Formula  System  Functional  Remark  Segregation energy from a substitutional site in bulk Rh (negative if bound) [eV]
In at the Σ5 (001) twist boundary in face-centred cubic Rh  on the most open Rh site of the GB, 1 solute/0.72 nm²  DFT-r2SCAN  this method missed its lab check  -0.66